When rhombohedral ordered HgS$_{0.2}$Se$_{0.4}$Te$_{0.4}$ (R3m, no. 160) is calculated with PBEsol, the formation energy per atom is -0.16 eV/atom.

When orthorhombic Cd$_{2}$HgSnS$_{4}$ (Pmm2, no. 25) (cell parameters taken from Cd$_{2}$HgZnS$_{4}$) is calculated with PET-OMat-S (machine-learned potential), the lowest zone-center optical phonon frequency (negative if imaginary) is -59.44 cm-1.